We ran MACE-MPA-0 (machine-learned potential) on IrRu3Si4 (Pm) and found that its formation energy is -0.64 eV/atom. When ordered Zn0.5Cd0.5O (P4/mmm) is calculated with DFT-PBEsol, the formation energy is -1.10 eV/atom. We ran optB86b-vdW on PbSi4C3Ge2 (P3m1) (remark: doubtful: it includes the strain energy of another functional's geometry) and found that its formation energy is 0.13 eV/atom. We ran revTPSS on Ir2NiCu3 (P-3m1) (remark: doubtful: it includes the strain energy of another functional's geometry) and found that its formation energy is 0.08 eV/atom. When Sr2InNbO6 (Fm-3m) is calculated with DFT (LDA), the formation energy is -3.02 eV/atom. We ran DFT (LDA) on Ba2BiNbO6 (Pmm2) (remark: doubtful: it includes the strain energy of another functional's geometry) and found that its formation energy is -2.76 eV/atom. We ran RPBE on ZnGeN2 (R3m) and found that its formation energy is -0.04 eV/atom. When In2PCl (P-6m2) is calculated with DFT (LDA) (remark: doubtful: it includes the strain energy of another functional's geometry), the formation energy is -0.19 eV/atom. When ordered Sn0.5Ge0.25Si0.25 (P3m1) is calculated with SevenNet-0 (machine-learned potential), the formation energy is 0.10 eV/atom. When LuRuB (P-62m) is calculated with DFT-PBE (remark: doubtful: it includes the strain energy of another functional's geometry), the formation energy is -0.33 eV/atom. When ordered Al0.5In0.5N (P3m1) is calculated with rev-vdW-DF2, the formation energy is -0.49 eV/atom. When YGa3 (Pm-3m) is calculated with DFT-r2SCAN, the formation energy is -0.55 eV/atom. We ran DFT-r2SCAN on rutile SnO2 (starting from orthorhombic Pnnm) and found that its formation energy is -1.87 eV/atom. In experiments on SnO2 (P42/mnm), the formation enthalpy is -577.6 kJ/mol, or -1.995 eV/atom (tetragonal, 298.15 K). When RuCo2NiSi8 (P2/m) is calculated with DFT (LDA) (remark: doubtful: it includes the strain energy of another functional's geometry), the formation energy is -0.50 eV/atom. When Mg3CdZn2O6 (P3m1) is calculated with DFT-PBE (remark: doubtful: it includes the strain energy of another functional's geometry), the formation energy is -1.94 eV/atom. We ran PET-OMat-S (machine-learned potential) on Ca3ReH7 (P63/mmc) and found that its formation energy is -0.47 eV/atom. When GeTa4C4Sn (P3m1) is calculated with r2SCAN+rVV10 (remark: doubtful: it includes the strain energy of another functional's geometry), the formation energy is 0.09 eV/atom. We ran DFT-PBE on BaMnPbBi (Imm2) and found that its formation energy is -0.23 eV/atom. When ordered ZnSe0.5S0.5 (P-4m2) is calculated with DFT-r2SCAN, the formation energy is -0.90 eV/atom. When V2Se2O11 (C2/c) is calculated with PBE+U, the formation energy is -1.59 eV/atom. When CuPt-ordered In0.5Ga0.5Sb is calculated with revPBE+D3(BJ) (remark: doubtful: it includes the strain energy of another functional's geometry), the formation energy is -0.02 eV/atom. We ran DFT-r2SCAN on Sb4S3Se3 (P2/m) (remark: doubtful: it includes the strain energy of another functional's geometry) and found that its formation energy is -0.24 eV/atom. When Ga2Al2SnO8 (C2/m) is calculated with MACE-MPA-0 (machine-learned potential), the formation energy is -2.39 eV/atom. We ran RPBE on rock-salt NaCl (Fm-3m) and found that its formation energy is -1.93 eV/atom. Experiment gives NaCl (Fm-3m) a formation enthalpy of -2.1307 eV/atom (halite, 298 K).